{"compound": "CrMgO4V", "space_group": "Imma, no. 74", "method": "r2SCAN meta-GGA", "net magnetic moment [μB per atom]": 0.1}
{"compound": "ordered Hf0.5Ti0.5O2", "space_group": "Pca21, no. 29", "method": "derived from the study of a defect (r2SCAN, against HSE06's band edges), and from the study of self-trapping (r2SCAN, with the carrier's self-interaction removed)", "cost of replacing a hole by a proton [eV]": -1.53}